Crystal  Method  Remark  Thermodynamic threshold energy at 0 K [eV]
the gas-phase dissociative electron attachment e⁻ + AlH2(SiH3) → AlH(SiH3) + H⁻  r²SCAN-D4//ωB97X-D3(BJ)  not checked against measurements  2.65